Simulation summary

ordered In0.25Al0.75P0.75Sb0.25 (P3m1, trigonal) by HSE06 => volume 23.8 Å³ per atom
ordered CsLiS0.5Se0.5 (P4mm, tetragonal) by PBEsol => hole mass (harmonic mean over directions) 1.049 m_e, shear modulus (Hill average) 14.09 GPa, Young's modulus (Hill average) 34.78 GPa, elastic constant C11 44.24 GPa, elastic constant C12 10.79 GPa
CaYPS (R3m, rhombohedral) by LDA => formation energy -2.03 eV per atom
ordered BeZn1.5Cd0.5Te3 (P1, triclinic) by HISS => bulk modulus 53 GPa
In2SiSTe2 (P3m1, trigonal) by r2SCAN => density 5.606 g/cm³, mean distance to the nearest neighbour 2.845 Å, lattice constant a 4.086 Å, lattice constant c 11.16 Å, mean distance from the Si site to its 6 nearest neighbours 2.854 Å
TaNbMoRh (P4mm, tetragonal) by HSEsol => density of states within about 0.2 eV of the Fermi level 0.572 states/eV per atom, mean Fermi velocity 4.994 10⁵ m/s
ordered KAlSe1.5Te0.5 (C2, monoclinic), constrained to the Ag2Al2Se3Te lattice by rMGGAC => calculated band gap 2.82 eV
cubic perovskite SrFeO3 (Pm-3m, cubic), uniaxial strain ∥ [001]: +1.5% by LDA+U => volume 11.0 Å³ per atom
BaMgInSn2 (I-4m2, tetragonal) by PBEsol => bulk modulus 40 GPa
K2AcSbS4 (P2/m, monoclinic) by PET-OMat-S (machine-learned potential) => volume 29.1 Å³ per atom
Ca2CdO3 (P-3m1, trigonal) by LAK => formation energy -2.65 eV per atom
PtNO2F6 (Cmmm, orthorhombic), at 3 GPa by r2SCAN => density of states within about 0.2 eV of the Fermi level 0.523 states/eV per atom, spin polarisation near the Fermi level -93.70 %, largest spin moment on one atom 0.412 μB